First-principles data

[SevenNet-0 (machine-learned potential)] Er2CuAl3 (R-3m), uniaxial strain ∥ [0001]: -0.8%: strain energy per atom = 0.361 meV per atom, applied uniaxial stress (σ > 0 for tension) = -0.774 GPa
[DFT (PBE)] CuAu-ordered GaAlAs2 (P-4m2), -1% biaxial strain in the (001) plane: softest optical mode frequency at q = 0 (negative if unstable) = 86.12 cm⁻¹